ZrN in Fm-3m, Ge on N's site, rich limits set by the pure elements or spontaneous vacancies, ignoring other compounds | PBEsol on r²SCAN geometries (remark: not checked against measurements) | defect formation energy of dissolved Ge, Zr-rich chemical potentials, bulk Ge reference 2.65 eV | defect formation energy of dissolved Ge, N-rich chemical potentials, bulk Ge reference 5.62 eV
silver at the Σ5 (210)[001] symmetric tilt grain boundary in bcc tungsten, substituting for W on the boundary plane, one solute atom per 0.90 nm² | r2SCAN (remark: this method missed its lab check) | segregation energy relative to a substitutional site in bulk W (negative = favorable segregation) -1.11 eV
surface reaction H₂O* → OH* + H* over θ-CuAl₂(101) (Al/Cu termination) | harmonic transition-state theory on r²SCAN+rVV10//rev-vdW-DF2 (remark: the same calculation in rev-vdW-DF2 missed its lab check on barriers) | 200 °C forward rate constant, log10(k/s⁻¹) 9.0 | 300 °C forward rate constant, log10(k/s⁻¹) 9.7 | 400 °C forward rate constant, log10(k/s⁻¹) 10.1 | common logarithm of the rate constant of the back reaction in s⁻¹ per site, at 300 °C and unit coverages -0.6 | reactive sticking coefficient at 300 °C (log10) -0.5
gas-phase protolysis YCp3 + CH3OH → Y(CH3O)Cp2 + CpH | ωB97X-D3(BJ) | ΔS_rxn at 298 K and 1 bar 60.3 J/(mol K) | ΔZPE_rxn -6.6 kJ mol⁻¹
gas-phase protolysis Pt(MeCp)(CH3)3 + CH3SH → Pt(CH3S)(MeCp)(CH3)2 + CH4 | PW6B95-D3(BJ)//ωB97X-D3(BJ) (remark: the same calculation in ωB97M-V missed its lab check on transition metals' reaction enthalpies) | enthalpy change of the reaction at 298 K -79.2 kJ mol⁻¹
one W adatom at the triangular-microfaceted B step of the Os(0001) surface | transition-state theory on RPBE with r²SCAN+rVV10's prefactor (remark: the same calculation in r2SCAN+rVV10 missed its lab check on barriers; the prefactor is assumed, and may be tenfold off) | kex,down per path (T = 25 °C) 6.5e-05 s⁻¹ | kex,down per path (T = 100 °C) 0.14 s⁻¹ | kex,down per path (T = 250 °C) 900 s⁻¹ | kex,down per path (T = 400 °C) 110000 s⁻¹
amorphous In-Ga oxide (In:Ga = 1:2), O atom (neighbours Ga at 1.84 Å (which has 4 O), Ga at 1.93 Å (5 O), Ga at 1.96 Å (3 O); 3.06 Å from the defect) at an O vacancy with one H 3.7 Å away (charge 0; as H on metal; the missing O was bonded to 3 Ga; the metals nearest to the vacant site are Ga at 1.8 Å, Ga at 1.9 Å, In at 2.7 Å, Ga at 2.9 Å and Ga at 3.8 Å) | r2SCAN (remark: not checked against measurements; a learned potential made the glass; this form is never the stable one in HSE06) | isotropic component of the ¹⁷O hyperfine tensor -66.7 MHz | principal ¹⁷O hyperfine coupling constant of smallest magnitude -57.8 MHz | ¹⁷O hyperfine principal value (intermediate in magnitude) -57.9 MHz | ¹⁷O HFC tensor principal value of greatest magnitude -84.6 MHz
Mn_n (n = 6) on O-precovered Ru(0001) (¼ ML O in hcp hollows, 2×2 periodicity), lowest form found, unreacted with the surface | RPBE (remark: the same calculation in r2SCAN+rVV10 missed its lab check; a larger cell may hold a lower, longer shape; rests on an intact structure that is metastable against reacting with the surface; a cluster reacted with the surface in this method) | island binding energy per atom with respect to well-separated adatoms (> 0 if bound) 0.26 eV | ΔE for detaching one adatom to infinite separation on the surface 0.11 eV | binding energy per atom relative to free atoms (positive = bound) 2.79 eV | ΔE of fission into supported clusters of size 4 and 2 -0.04 eV | ΔE of fission into supported clusters of size 3 and 3 -0.04 eV